Na-Mn-Bi compound NaMnBi (P4/nmm), neutral Bi vacancy (VBi), 24-atom host supercell by mBEEF => theoretical energy gap between occupied and unoccupied states 0.000 eV
kesterite-type copper zinc tin sulphide, Sn-site Lu (LuSn), substituted fraction x = 1/4 by HSE06 (remark: doubtful: it includes the strain energy of another functional's geometry) => substitution energy -2.43 eV
AgInP2Se6 (P-31c) by r2SCAN+D3(BJ) => harmonic average of the effective mass of holes over crystal directions 0.842 m0
vanadium trioxide (100) surface (C2/m), 5.0 Å thick film by HSE06 => average DOS within approximately ±0.2 eV of the Fermi level 0.238 states/eV per atom